Computed values

LAK on r2SCAN geometries run on amorphous InGaZnO_x (In/Ga/Zn molar ratio 1/4/1), Ga atom (bonded to 4 O; 3.95 Å from the defect) at interstitial H (charge -1; as H on metal; nearest metals Zn at 1.7 Å, Zn at 1.7 Å, Ga at 2.6 Å, Ga at 3.1 Å and In at 3.3 Å) (remark: such values missed their lab check; a learned potential made the glass; usually not the lowest form at this charge) finished: ⁷¹Ga NMR quadrupolar coupling parameter C_Q = -19.3 MHz
HSE06 on r2SCAN geometries run on amorphous InGaZnO_x (In/Ga/Zn molar ratio 1/3/6), Ga atom (bonded to 4 O; 2.82 Å from the defect) at interstitial H (charge +1; as a hydroxyl; nearest metals Zn at 2.4 Å, Zn at 2.4 Å, Zn at 2.5 Å, In at 2.8 Å and Ga at 2.8 Å) (remark: such values missed their lab check; a learned potential made the glass; includes a lasting rearrangement of the glass) finished: ⁷¹Ga NMR quadrupolar coupling parameter C_Q = -10.3 MHz
LAK on r2SCAN geometries run on non-crystalline Ga-Zn oxide of metal composition Ga:Zn = 2:1, Ga atom (bonded to 5 O; to 4 O without the defect; 2.43 Å from the defect) at interstitial H (charge +1; as a hydroxyl; nearest metals Ga at 2.4 Å, Zn at 2.5 Å, Zn at 2.6 Å, Ga at 2.7 Å and Ga at 3.0 Å) (remark: such values missed their lab check; a learned potential made the glass; includes a lasting rearrangement of the glass) finished: ⁷¹Ga NMR quadrupolar coupling parameter C_Q = 25.8 MHz
r2SCAN meta-GGA run on amorphous In-Ga oxide (In:Ga = 1:5), Ga atom (bonded to 5 O; 3.69 Å from the defect) at interstitial H (charge -1; as H on metal; nearest metals Ga at 1.5 Å, Ga at 2.6 Å, Ga at 2.7 Å, In at 2.8 Å and Ga at 3.1 Å) (remark: such values missed their lab check; a learned potential made the glass; usually not the lowest form at this charge; includes a lasting rearrangement of the glass) finished: ⁷¹Ga NMR quadrupolar coupling parameter C_Q = -23.1 MHz, electric-field-gradient (EFG) asymmetry η = 0.85
HSE06 on r2SCAN geometries run on Ga₂O₃ in the amorphous state, Ga atom (bonded to 4 O; 3.37 Å from the defect) at interstitial H (charge -1; as H on metal; nearest metals Ga at 1.5 Å, Ga at 2.6 Å, Ga at 3.4 Å, Ga at 3.4 Å and Ga at 3.5 Å) (remark: such values missed their lab check; a learned potential made the glass; usually not the lowest form at this charge) finished: ⁷¹Ga NMR quadrupolar coupling parameter C_Q = -24.9 MHz
r2SCAN with semicore states run on amorphous Ga-Zn oxide (Ga:Zn = 5:1), Ga atom (bonded to 4 O at 1.83 to 1.87 Å) (the highest in coupling of 3 such), defect-free, quenched sample 7 (remark: such values missed their lab check; a learned potential made the glass) finished: ⁷¹Ga NMR quadrupolar coupling parameter C_Q = 7.3 MHz
HSE06 on r2SCAN geometries run on non-crystalline In-Ga oxide of metal composition In:Ga = 1:2, Ga atom (bonded to 4 O; 3.03 Å from the defect) at interstitial H (charge -1; as a hydroxyl; nearest metals Ga at 2.5 Å, In at 2.7 Å, Ga at 2.8 Å, Ga at 3.0 Å and In at 3.1 Å) (remark: such values missed their lab check; a learned potential made the glass; metals trap two of the electrons, and in HSE06 such forms are almost never as stable as charge +1) finished: ⁷¹Ga NMR quadrupolar coupling parameter C_Q = 14.2 MHz
LAK on r2SCAN geometries run on amorphous In-Ga-Zn oxide (In:Ga:Zn = 3:2:1), Ga atom (bonded to 5 O at 1.91 to 1.98 Å), defect-free, quenched sample 3 (remark: such values missed their lab check; a learned potential made the glass) finished: ⁷¹Ga NMR quadrupolar coupling parameter C_Q = 25.0 MHz
HSE06 on r2SCAN geometries run on non-crystalline Ga-Zn oxide of metal composition Ga:Zn = 1:1, Ga atom (with a share of the trapped electrons; neighbours O at 1.85, 1.85 and 1.94 Å; nearest metal Ga at 2.46 Å; 1.43 Å from the defect) at an O vacancy with one H 2.2 Å away (charge -1; as H on metal; the missing O was bonded to 2 Ga and 2 Zn; the metals nearest to the vacant site are Ga at 1.4 Å, Ga at 1.6 Å, Zn at 2.1 Å, Zn at 2.6 Å and Zn at 2.7 Å) (remark: such values missed their lab check; a learned potential made the glass; metals trap two of the electrons; the sign means little, as η is near 1) finished: ⁷¹Ga NMR quadrupolar coupling parameter C_Q = 16.7 MHz, electric-field-gradient (EFG) asymmetry η = 0.89
HSE06 on r2SCAN geometries run on low-density a-InGaZnO₄ model with ρ = 4.75 g·cm⁻³, Ga atom (bonded to 4 O; 3.30 Å from the defect) at an O vacancy (charge +2; the missing O was bonded to 2 Ga and 2 Zn; nearest metals Ga at 1.7 Å, Zn at 2.1 Å, Ga at 2.5 Å, Zn at 2.7 Å and Ga at 3.1 Å) (remark: such values missed their lab check; a learned potential made the glass; includes a lasting rearrangement of the glass) finished: ⁷¹Ga NMR quadrupolar coupling parameter C_Q = 27.3 MHz
LAK on r2SCAN geometries run on non-crystalline In-Ga oxide of metal composition In:Ga = 1:1, Ga atom (bonded to 5 O; 3.83 Å from the defect) at interstitial H (charge +1; as a hydroxyl; nearest metals Ga at 2.4 Å, Ga at 2.5 Å, Ga at 2.5 Å, Ga at 2.6 Å and In at 3.2 Å) (remark: such values missed their lab check; a learned potential made the glass) finished: ⁷¹Ga NMR quadrupolar coupling parameter C_Q = 16.8 MHz
LAK on r2SCAN geometries run on amorphous InGaZnO_x (In/Ga/Zn molar ratio 1/3/2), Ga atom (bonded to 4 O at 1.82 to 1.86 Å), defect-free, quenched sample 6 (remark: such values missed their lab check; a learned potential made the glass) finished: ⁷¹Ga NMR quadrupolar coupling parameter C_Q = 22.8 MHz
r2SCAN meta-GGA run on amorphous InGaZnO_x (In/Ga/Zn molar ratio 1/2/1), Ga atom (bonded to 5 O; to 4 O without the defect; 2.34 Å from the defect) at interstitial H (charge -1; as a hydroxyl; nearest metals Ga at 2.3 Å, Ga at 2.3 Å, Zn at 2.8 Å, Zn at 3.0 Å and In at 3.0 Å) (remark: such values missed their lab check; a learned potential made the glass; metals trap two of the electrons, and in HSE06 such forms are almost never as stable as charge +1; includes a lasting rearrangement of the glass) finished: ⁷¹Ga NMR quadrupolar coupling parameter C_Q = 17.3 MHz, electric-field-gradient (EFG) asymmetry η = 0.40
r2SCAN meta-GGA run on amorphous InGaZnO_x (In/Ga/Zn molar ratio 10/1/1), Ga atom (bonded to 4 O; 3.89 Å from the defect) at an O vacancy (charge +2; the missing O was bonded to 4 In; nearest metals In at 2.1 Å, In at 2.4 Å, In at 2.4 Å, In at 2.7 Å and In at 3.6 Å) (remark: such values missed their lab check; a learned potential made the glass) finished: ⁷¹Ga NMR quadrupolar coupling parameter C_Q = -15.6 MHz, electric-field-gradient (EFG) asymmetry η = 0.63
LAK on r2SCAN geometries run on amorphous In-Ga oxide (In:Ga = 2:1), Ga atom (bonded to 5 O; 3.95 Å from the defect) at interstitial H (charge -1; as H on metal; nearest metals Ga at 1.7 Å, In at 1.9 Å, In at 2.9 Å, In at 3.2 Å and Ga at 3.6 Å) (remark: such values missed their lab check; a learned potential made the glass; usually not the lowest form at this charge) finished: ⁷¹Ga NMR quadrupolar coupling parameter C_Q = 10.6 MHz
HSE06 on r2SCAN geometries run on non-crystalline Ga-Zn oxide of metal composition Ga:Zn = 1:5, Ga atom (bonded to 4 O; 3.83 Å from the defect) at interstitial H (charge +1; as a hydroxyl; nearest metals Zn at 2.4 Å, Zn at 2.5 Å, Zn at 2.6 Å, Zn at 2.8 Å and Zn at 2.8 Å) (remark: such values missed their lab check; a learned potential made the glass; the sign means little, as η is near 1) finished: ⁷¹Ga NMR quadrupolar coupling parameter C_Q = -18.0 MHz
r2SCAN meta-GGA run on amorphous InGaZnO_x (In/Ga/Zn molar ratio 2/3/1), Ga atom (neighbours O at 1.84, 1.85 and 1.86 Å; H at 1.56 Å; nearest metal Ga at 3.13 Å; 1.56 Å from the defect) at an O vacancy holding two H (charge 0; as two H on metals; the missing O was bonded to 1 In and 2 Ga; nearest metals Ga at 2.0 Å, In at 2.1 Å, Ga at 2.5 Å, In at 3.0 Å and Ga at 3.4 Å) (remark: such values missed their lab check; a learned potential made the glass) finished: ⁷¹Ga NMR quadrupolar coupling parameter C_Q = 17.2 MHz, electric-field-gradient (EFG) asymmetry η = 0.87